Simulation summary

| Crystal | Space group | System | Method | Remark | Result |
|---|---|---|---|---|---|
| additional F atom in a-W2C | - | energetically preferred site at half saturation, equilibrated with an ideal F2 gas reservoir, averaged over cells | RPBE on rescaled r2SCAN geometries | not checked against measurements; the glass itself settled at a site, which makes this unsure; a most stable site has a host atom moved to another place, and a lower one may have been missed; the search's rougher settings may have chosen the wrong site or path; a learned potential made the glass | log10 of the gas pressure in bar at 25 °C -39.2; log10 of the gas pressure in bar at 100 °C -29.6; log10 of the gas pressure in bar at 400 °C -12.7 |
| Ru3 cluster adsorbed on the clean (001) surface of monoclinic WO3 | - | minimum-energy configuration found, non-reacted with the surface | rev-vdW-DF2 | the same calculation in r2SCAN+rVV10 missed its lab check; an atom lies within the surface; may include a change of the surface itself | detachment energy of one atom to an isolated adatom 0.75 eV |
| V_O defect in the vicinity of the interface between Al2O3 and the In-terminated (001) surface of InAs | - | 3.2 Å into the amorphous Al2O3 from interface 2, the lower cation-terminated (001) face of InAs against Al2O3, at a site bonded to 3 Al | hybrid DFT (HSE06) | one site in one model; one charge is only metastable; includes a wider rearrangement of the stack; a nearby site is lower; a lower state of another sort isn't counted; a lower structure may be missing; this method missed its lab check | +2/+1 trap level above the InAs valence band edge 3.45 eV; distance below the InAs CBM of the Fermi level at which charge states +2 and +1 have equal formation energy -3.21 eV; defect level (+2/+1) above E_V of a-Al2O3 5.43 eV; trap depth below the conduction band of amorphous Al2O3, +2/+1 transition 0.01 eV; +2/0 trap level above the InAs valence band edge 2.05 eV; distance below the InAs CBM of the Fermi level at which charge states +2 and 0 have equal formation energy -1.80 eV |
| W5Si3 | I4/mcm | Cl at a vacancy of W near W on Si's site, replacing one 8h Si atom | DFT (r2SCAN) | - | displacement of the Cl atom from the nearest ideal W lattice site 0.68 Å |
| zinc-blende Ge0.5Si0.5 | - | Cr interstitial (Cr_{i}), ordered configuration, +1 charge state, 5 unpaired spins | DFT (r2SCAN) | - | chromium–silicon distance for the 4 closest silicon neighbors 2.51 Å; stretching force constant between chromium and each of its 4 nearest silicon atoms 4.1 eV/Å²; chromium–germanium distance for the 6 closest germanium neighbors 2.82 Å; stretching force constant between chromium and each of its 6 nearest germanium atoms 1.4 eV/Å² |
| first transition state (TS1) for breaking the Si-N bond of the Si3N4 model cluster Si(NH2)(OH)2-NHSiH3 with H2PO4⁻(aq) | - | 3 further explicit waters, etchant at 1 mol/L, associative path; at this point: Si-O forms | ωB97M-V/SMD//B3LYP-D4 | - | Si(central)–N(leaving) Wiberg index 0.82; central Si atomic charge (IAO) 1.85 e; partial charge on the leaving nitrogen from intrinsic atomic orbital analysis -1.18 e; Wiberg bond index of the forming Si–O bond 0.17 |
| [TiF(OH)4]²⁻ anion in water | - | TBPY-5, S = 1/2 | B3LYP-D4/C-PCM with no outer waters | - | max. harmonic vib. freq. 3815 1/cm |
| 6-layer stack of BN in Ab Bc Ca Bc Ca Bc stacking | - | stacking written from the bottom layer up, anion sites capitalized | rev-vdW-DF2 | not checked against measurements | separation of the closest atomic planes of layers 1 and 2 (numbered bottom to top) 3.272 Å; separation of the closest atomic planes of layers 2 and 3 (numbered bottom to top) 3.261 Å; separation of the closest atomic planes of layers 3 and 4 (numbered bottom to top) 3.257 Å; separation of the closest atomic planes of layers 4 and 5 (numbered bottom to top) 3.258 Å; separation of the closest atomic planes of layers 5 and 6 (numbered bottom to top) 3.272 Å |
| otherwise H-covered 3C-SiC(001)-2×1 | - | reaction C2H5* → H* + C2H4(g) (β-hydride elimination; the group's β H atom goes to the Si atom that bore the alkyl) at the two atoms of one dimer (Si-C2H5 and Si-H), 1.52 nm² cell | HSE06-D3(BJ)//r2SCAN+rVV10 | not checked against measurements; a lower path may exist; other bonds change too | barrier height 3.67 eV; reverse activation barrier measured from the adsorbed final state 0.68 eV |
| C-type O3Sc2 | - | Mn replacing Sc (MnSc), Wyckoff 8a site, 6-fold coordinated by O, mean neighbour distance 2.12 Å | r2SCAN with HSE06 band edges | a further charge may be stable; this method missed its lab check | maximum stable charge state 1 e; lower end of the stable charge-state range -1 e |
| sublimation 1/4 Mg4(OiPr)4(Me)4(s) → MgC4H10O(g) | - | molecular crystal, space group P2/c, Z = 2 in the primitive cell | rev-vdW-DF2 | this method missed its lab check on differences between like compounds; this functional's sublimation energies depend on the pseudopotentials | energy of sublimation in the static-lattice approximation 225.7 kJ mol⁻¹; Δ_subH at 298 K 220.4 kJ mol⁻¹ |
| amorphous In-Ga-Zn oxide (In:Ga:Zn = 1:1:2) | - | O atom (neighbours Ga at 1.84 Å (which has 4 O), Zn at 1.95 Å (4 O), In at 2.04 Å (5 O); 2.58 Å from the defect) at interstitial H (charge -1; as H on metal; nearest metals Zn at 1.7 Å, Ga at 1.7 Å, Zn at 2.6 Å, Ga at 3.2 Å and In at 3.3 Å) | LAK ΔSCF on r2SCAN geometries | not checked against measurements; a learned potential made the glass; usually not the lowest form at this charge; includes a lasting rearrangement of the glass; without the cell's charged background, about 0.2 eV higher per unit of positive charge | O 1s BE shift vs. mean O BE of the defect-free film -0.85 eV |
| reaction Al(CH3)2(Cp)* → Al(CH3)(Cp)* + CH3* on Al-terminated Ni2Al3(10-11) | - | - | harmonic transition-state theory on r2SCAN+rVV10//rev-vdW-DF2 | the same calculation in rev-vdW-DF2 missed its lab check on barriers; an adsorbate's ring lies on the surface, and has nearly left its metal | lg(k_fwd/s⁻¹) at 200 °C 8.8; lg(k_fwd/s⁻¹) at 300 °C 9.8; lg(k_fwd/s⁻¹) at 400 °C 10.6 |
| α-cristobalite SiO2 (101) with silanol number α_OH = 4.9 nm⁻² (single silanols) | - | C atom (in C12H21O5Ti; bonded to 3 H and C; C-C 1.49 Å) of the adsorbed product of the step O-Ti(C5Me5)(OMe)2* + O3 → O-Ti(OMe)2(C5Me5O3)* (earlier: Ti(C5Me5)(OMe)3 binds at O-H and loses OMe as MeOH), adsorbate coverage of 0.61 per nm² | HSE06 ΔSCF on r2SCAN+rVV10 geometries | not checked against measurements; the product may have lower forms | core-level C 1s binding-energy shift (relative to C bonded to 3 H and C in gaseous Ti(C5Me5)(OMe)3) 0.81 eV |
| Pt | Fm-3m, #225 | unsupported (111) film with a thickness of 0.68 nm, made, 3 atomic layers thick, top surface covered by an ordered oxygen overlayer at 7.5 atoms nm⁻², T = 300 K, current ∥ [1-21] | DFT-PBEsol | not checked against measurements | ballistic conductance per unit width G/W 8.80 G₀/nm; Sharvin conductance per unit area 1.01 ×10¹⁵ S/m²; area-normalized ballistic conductance relative to bulk 0.464; relative conductivity σ/σ_bulk (constant-τ approximation, same τ for both) 0.325; fraction of the adsorbate-free film's ballistic conductance along the same lattice direction 0.556 |
| In-Ga-Zn oxide (amorphous, 5:1:3 metal atomic ratio) | - | O atom (of a hydroxyl; neighbours Ga at 1.97 Å (which has 4 O), In at 2.16 Å (5 O), Zn at 2.35 Å (5 O); H at 0.994 Å; 0.99 Å from the defect) at interstitial H (charge +1; as a hydroxyl; nearest metals Ga at 2.3 Å, In at 2.5 Å, Ga at 2.8 Å, In at 2.9 Å and Zn at 3.0 Å), broadening of 1 eV, energy axis shifted so the ZnO peak matches experiment | LAK with a full core hole on r2SCAN geometries | not checked against measurements; a learned potential made the glass; includes a lasting rearrangement of the glass | maximum cross-section σ_max of the 1st of 2 O K-edge absorption peaks 1.40 Mb; maximum cross-section σ_max of O K-edge absorption peak 2 of 2 1.01 Mb |
| Ca-Si co-doped h-BN-like AlN (16.7% Ca, 16.7% Si of cation sites), constrained to be planar | - | film constrained in plane to the (0001) net of the wurtzite phase, equibiaxial strain +2%, alloy modeled by one Al32Ca8Si8N48 SQS | DFT-PBEsol | not checked against measurements | lattice parameter a 3.251 Å; unit-cell parameter c 4.468 Å |
| SiH2Cl adsorbed on Ru/Si-terminated CsCl-type RuSi(110) precovered with 2.1 tmm per nm² | - | 0.97 nm² cell, tmm: trimethylenemethane | rev-vdW-DF2 | - | d_min(Si–Ru), adsorbate Si to surface Ru 2.36 Å; d_min(Si_ads-Si_surf) 2.85 Å; d_min(H–Ru), adsorbate H to surface Ru 1.70 Å; d_max(Si-H) within the adsorbate 1.79 Å; Si–Cl bond length in the adsorbate 2.12 Å |
| •Si≡Si3 defect near the HfSiO4/Si(001) interface | - | 0.6 Å into the Si from interface 1, the upper (001) face of Si against HfSiO4, total charge 0, reaction: Si-H + H′2 → Si-H′ + HH′ | HISS + transition-state theory with a kT/h prefactor | one path at one site in one model; the same calculation in HSE06 missed its lab check | lg(k_f/s⁻¹), ZPE-corrected, at 125 °C -10.2; lg(k_f/s⁻¹), ZPE-corrected, at 400 °C -0.5; log10 of the backward rate constant in s⁻¹, including ZPE correction, at 125 °C -10.1; log10 of the backward rate constant in s⁻¹, including ZPE correction, at 400 °C -0.5 |
| aqueous conversion of [MoO3(C6H5O)(OH)]²⁻ (distorted trigonal bipyramidal, singlet, ligand bound by 1 phenolic O) to [MoO3(C6H5O)(OH)]²⁻ (trigonal bipyramidal, singlet, ligand bound by 1 phenolic O) | - | ligand, in any protonation state: phenolate | PBE0-D3(BJ)/SMD//B3LYP-D4 with no outer waters | not checked against measurements | standard Gibbs free energy change at 25 °C 15.4 kJ mol⁻¹ |
| reaction of Ti(OH)F3 with H2O to form Ti(OH)2F2 and HF in the gas phase | - | - | ωB97X-D3(BJ) | - | bond length r(Ti–F) (reactant 1, reacting bond) 1.75 Å; BO_Mayer(Ti–F) of the reacting bond in reactant 1 0.95; Hirshfeld atomic charge on titanium in reactant 1 0.80 e; reacting H-O bond distance in reactant 2 0.96 Å; MBO of the reacting H–O bond in reactant 2 1.00 |
| amorphous In-Zn oxide (In:Zn = 2:1) | - | H atom (neighbours In at 1.81 Å (which has 5 O), In at 1.91 Å (4 O); nearest O at 2.62 and 2.63 Å) at interstitial H (charge -1; as H on metal; nearest metals In at 1.8 Å, In at 1.9 Å, In at 3.0 Å, In at 3.4 Å and Zn at 3.7 Å) | LAK on r2SCAN geometries | such values missed their lab check, which had only other elements; a learned potential made the glass; usually not the lowest form at this charge; includes a lasting rearrangement of the glass | ²H quadrupole coupling constant C_Q 0.062 MHz; asymmetry parameter η of the electric field gradient tensor 0.28 |
| amorphous In-Ga-O with In:Ga = 1:5 | - | O vacancy with one H 3.9 Å away (charge 0; as H on metal; the missing O was bonded to 1 In and 2 Ga; the metals nearest to the vacant site are Ga at 1.8 Å, In at 1.8 Å, Ga at 2.3 Å, In at 3.3 Å and Ga at 3.5 Å) | LAK on r2SCAN geometries | not checked against measurements; a learned potential made the glass; this form is never the stable one in HSE06 | standard deviation of the full EPR spectrum due to In, Ga and H hyperfine splittings 269.0 mT; standard deviation of the complete electron paramagnetic resonance line shape from hyperfine coupling to all indium, gallium and hydrogen nuclei but the single largest contributor 17.8 mT; spin participation number divided by the number of atoms in the cell (N ≈ 180) 0.047 |
| Ta2AlC | P63/mmc | Cd migration by the interstitial mechanism | DFT (r2SCAN) | not checked against measurements | migration barrier within the (001) plane 0.16 eV; upper bound on the migration barrier for three-dimensional diffusion 11.31 eV; solution energy at the highest saddle point, relative to bulk Cd 3.34 eV |
| H* on Ru(0001) with 4.9 pre-adsorbed I* per nm² | - | 1.02 nm² of surface per periodic cell | rev-vdW-DF2 | - | d_min(H–Ru), adsorbate H to surface Ru 1.81 Å |
| MoH2Cp2 adsorbed on Mo/Si-terminated tetragonal MoSi2(110) | - | - | rev-vdW-DF2 | this method missed its lab check on binding energies | Gibbs adsorption energy within the harmonic approximation at 200 °C and 10 Pa -1.55 eV; Gibbs adsorption energy within the harmonic approximation at 300 °C and 10 Pa -1.28 eV; Gibbs adsorption energy within the harmonic approximation at 400 °C and 10 Pa -1.01 eV |
| V_Si close to the interface between nitrided SiO2 and the polar faces of 4H-SiC | - | 6.4 Å into the 4H-SiC from interface 2, the C face, (000-1), of 4H-SiC against nitrided SiO2, at a site bonded to 4 C | HISS | one site in one model; the same calculation in HSE06 missed its lab check | position of the -1/-2 charge transition level relative to the valence-band maximum of 4H-SiC 2.77 eV; position of the -2/-3 charge transition level relative to the valence-band maximum of 4H-SiC 3.12 eV; position of the -3/-4 charge transition level relative to the valence-band maximum of 4H-SiC 3.62 eV |
| reaction of Hf(CH3O)I3 with CH3OH to form Hf(CH3O)2I2 and HI in the gas phase | - | - | ωB97X-D3(BJ) | - | r_Hf–O (new bond in product 1) 1.89 Å; Mayer bond order of the new Hf-O bond in the first product 1.13; Hirshfeld charge q(Hf) in the first product 0.65 e; H-I distance (new bond, second product) 1.61 Å; second-product Mayer bond order for the newly created H–I bond 0.99 |
| Ge(001)-(2×1)-H surface | - | reaction SiHCl3(g) + H* → SiHCl2* + HCl(g) (exchange with a surface group; the two bonds swap partners) at a surface Ge atom, cell cross-section 2.56 nm² parallel to the surface | ωB97M-V//r2SCAN+rVV10 | not checked against measurements | energy barrier measured from the adsorbed state 2.00 eV; transition-state energy relative to the separated reactants 1.57 eV; reverse activation barrier measured from the adsorbed final state 1.43 eV; overall reaction barrier, maximum energy rise from any state to a subsequent state, including product desorption 2.00 eV |
| interstitial H atom near the interface of an Al2O3 layer on Si(001) | - | 1.0 Å into the amorphous Al2O3 from interface 2, the lower (001) face of Si against Al2O3, bonded to 1 O at charge +1, bonded to 1 Si at charge -1, Fermi level at the VBM of Si, against H2 molecules | DFT (r2SCAN) | one site in one model; not checked against measurements | defect formation energy E_f for q = +1 -0.28 eV |
| reaction Hf(HCl)(NH2)CpCl* → Hf(NH2)CpCl* + HCl* on Hf/N-terminated HfN(100) | - | - | harmonic transition-state theory on RPBE//rev-vdW-DF2 | a reactant or product has no intact minimum | lg(k_fwd/s⁻¹) at 200 °C 12.6; lg(k_fwd/s⁻¹) at 300 °C 12.6; lg(k_fwd/s⁻¹) at 400 °C 12.5 |
| H2O_ad + O_ad → 2 OH_ad on the mixed Al–Ru termination of RuAl(110) | - | - | rev-vdW-DF2 | - | d(O–H) at the transition state for the bond being cleaved 1.19 Å; d(H–O) at the transition state for the incipient bond 1.27 Å; rigid-slab imaginary frequency at the first-order saddle point, given as a positive number 929 1/cm; net adsorbate charge at the transition state from Bader analysis -1.41 e; E_ZPE(TS) − E_ZPE(IS) -0.11 eV |